{"formula": "tetragonal CaZn2Si2", "sg": "I4/mmm, tetragonal", "xc": "DFT-LDA", "remark": "doubtful: it includes the strain energy of another functional's geometry", "formation energy from the elements [eV atom⁻¹]": -0.33}
{"formula": "monoclinic Au2MgSiS3Se", "sg": "Cm, monoclinic", "xc": "WC", "remark": "doubtful: it includes the strain energy of another functional's geometry", "formation energy from the elements [eV atom⁻¹]": -0.46}
{"formula": "Sb4N6S", "sg": "Pnnm", "xc": "SevenNet-0 (machine-learned potential)", "formation energy from the elements [eV atom⁻¹]": 0.82}
{"formula": "monoclinic zirconium tritelluride", "sg": "P21/m, monoclinic", "xc": "rev-vdW-DF2", "formation energy from the elements [eV atom⁻¹]": -0.72}